crystal; space group; system; functional; remark; result
ordered Ba₀.₅Sr₀.₅O₂; Cmmm, #65; -; SevenNet-l3i5+D3(BJ) (machine-learned potential); -; energy of mixing from BaO2 and SrO2 in the I4/mmm structure 28.42 meV/atom
Ga₂Al₆N₅P₃; Cm, #8; -; r²SCAN-L; -; density of states within about 0.4 eV of the Fermi level 0.065 states/eV per atom
RhCo; I41/amd; (100) surface, 3.6 Å film; HSE06; doubtful: it includes the strain energy of another functional's geometry; surface energy 1.89 J/m2
Ca₃Mg₄La; P4/mmm, #123; -; optB88-vdW; -; density of states within about 0.4 eV of the Fermi level 0.901 states/eV per atom